Calculated properties

Q: What does HISS give for the oxygen vacancy complexed with fluorine substituting for oxygen (V<sub>O</sub>–F<sub>O</sub>) in monoclinic hafnium oxide (on O bonded to 4 Hf at 2.20 Å on average and O bonded to 3 Hf at 2.08 Å on average, magnetization 0 μB per cell at charge +1 and 1 μB per cell at charge 0) (remark: such values missed their lab check)?
A: The vertical photoionisation energy for electron release from charge state 0 is 1.79 eV.